formula	symmetry	method	bulk modulus B_0 [GPa]
Ga4N2AsSb	P3m1	MACE-MPA-0 (machine-learned potential)	49